DFT results

Task: estimate the HSE06 ΔSCF on r2SCAN+rVV10 geometries result for a C atom (in C9H24HfN3; bonded to 3 H and N; one of 3 alike) of the adsorbed product of the step O-H* + Hf(NEtMe)4 → O-Hf(NEtMe)3* + HNEtMe on OH-terminated amorphous SiO2 (4.1 OH nm⁻²) (coverage 0.69 × 10¹⁴ cm⁻²) (remark: its lab check passed, but had no case like this; one small patch, and a learned potential made the glass; the surface is metastable, as it has a lower form; the product may have lower forms).
Answer: C 1s binding energy (referenced to the vacuum level of the adsorbate-free surface, calibrated to one measured line) 291.15 eV